Simulation summary

Within PBEsol+DMFT at 600 K with a fixed double counting, paramagnetic, SrCaFe2As3P (Pm) (double counting: fixed, bands: pbesol, kelvin: 600) is found to have an energy gap from paramagnetic DMFT of 0.0 eV, an effective mass enhancement from dynamical mean-field theory of 1.94, an electronic specific heat coefficient γ per formula unit from dynamical mean-field theory of 22.4 mJ/(mol K²), a DMFT long-time local moment along one axis in the paramagnetic state, maximum over sites of 0.95 μB and a largest instantaneous local magnetic moment along one axis from DMFT of 2.06 μB.

TaNb2C3 (C2/m) was studied in DFT-r2SCAN, where its rigidity modulus equals 220 GPa and its elastic modulus (E) equals 537 GPa.